Simulation summary

With DFT-r2SCAN, we obtain for the (001) surface of Co2NiPt (Cmcm) a workfunction of 5.0 eV. Calculations on the cubic intermetallic Ta3Os (210) surface (Pm-3n) with DFT-r2SCAN yield a workfunction of 4.3 eV. Calculations on the (10-1) face of monoclinic niobium germanide (Nb19Ge5) (P2/m) with DFT-r2SCAN yield a workfunction of 4.2 eV. Calculations on the monoclinic intermetallic Li3Mn3Sn2 (001) surface (C2/m) with DFT-r2SCAN yield a workfunction of 2.7 eV. Calculations on the Heusler Ru2TiAl (210) surface with DFT-r2SCAN yield a workfunction of 4.1 eV. Calculations on the (111) surface of α-PbO2 (Pbcn) with DFT-r2SCAN yield a workfunction of 6.4 eV. Calculations on the (201) face of monoclinic zirconium sulfide (Zr4S5) (C2/m) with DFT-r2SCAN yield a workfunction of 3.6 eV. With DFT-r2SCAN, we obtain for the (001) surface of Cu2CdSiO4 (I-42m) a workfunction of 4.4 eV. With DFT-r2SCAN, we obtain for the tetragonal intermetallic Sc4Rh3Ir (112) surface (P4/mmm) a workfunction of 4.0 eV. Calculations on the (110) face of cubic radium tin oxide (Ra3SnO) (Pm-3m) with r2SCAN+rVV10 yield a workfunction of 1.8 eV. Calculations on the (111) face of tetragonal scandium carbide (Sc3C4) (P4/mmm) with DFT-r2SCAN yield a workfunction of 3.3 eV. Calculations on the (0001) face of hexagonal tantalum lead carbide (Ta2PbC) (P6_3/mmc) with DFT-r2SCAN yield a workfunction of 4.6 eV. With DFT-r2SCAN, we obtain for the (10-12) surface of HfZrB4 (P6/mmm) a workfunction of 4.2 eV. With DFT-r2SCAN, we obtain for the cubic intermetallic NbW3 (221) surface (Pm-3n) a workfunction of 4.2 eV. With DFT-r2SCAN, we obtain for the (101) face of orthorhombic tungsten cobalt boride (WCoB) (Pnma) (no spin) a workfunction of 4.9 eV. With DFT-r2SCAN, we obtain for the (201) face of orthorhombic lithium rhodium hydride (Li2Rh2H3) (Cmmm) a workfunction of 4.1 eV.